DFT results

Task: estimate the r²SCAN result for Cu2Co9O11 in P-1.
Answer: largest atomic moment 2.51 μB, magnetisation 0.00 T and lead of parallel spins over the best other order -107 meV per magnetic atom

Task: estimate the an optimally tuned hybrid (PBE-based) result for ZrICl in C2/m.
Answer: tuned share of exact exchange at short range 7.1 % and spread of the Wannier function that it's tuned on 7.27 Å²

Q: What does r²SCAN+rVV10 give for dicesium selenide (Cs2Se) in P4_2/mnm?
A: The calculated band gap is 1.27 eV.

Task: estimate the GGA-PBE result for CsH4BO4 in P4/n.
Answer: net magnetic moment 0.00 μB/atom

Q: What does HSE give for kesterite Ag2CdSnSe4?
A: The bulk modulus in HSE06 is 46 GPa, the shear modulus in HSE06 is 14 GPa and the Young's modulus in HSE06 is 39 GPa.

Task: estimate the r²SCAN result for BeB2C2 in P6_3/mmc.
Answer: density 2.33 g/cm³, energy above competing phases 36 meV/atom and cohesive energy 6.41 eV/atom

Task: estimate the r²SCAN result for Cu2FeTiS4 in P-42m.
Answer: formation energy -0.81 eV/atom

Q: What does GGA-PBE give for BaPtSi3 in I4mm?
A: The volume is 19.9 Å³/atom.

Q: What does r²SCAN+rVV10 give for CsPb2Br4Cl in I4/mcm?
A: The volume is 32.5 Å³/atom.

Task: estimate the r²SCAN+U+rVV10 result for Cs2FeAuCl6 in I4/mmm.
Answer: formation energy -1.43 eV/atom

Q: What does r²SCAN give for Na4CuO4 in C2/m?
A: The volume is 12.9 Å³/atom.

Task: estimate the r²SCAN+U result for spinel zinc iron oxide.
Answer: largest atomic moment 4.01 μB, magnetisation 0.00 T and lead of parallel spins over the best other order -6 meV per magnetic atom
When ZnFe2O4 (Fd-3m) is measured, the ordered moment is 4 μB (for Fe, 4.2 K). When ZnFe2O4 (spinel, Fd-3m) is measured, the saturation magnetisation is 0.088 T (film, nanostructure, sputtered, annealed 500 C in air, nanocrystalline, residual cation disorder, field in plane).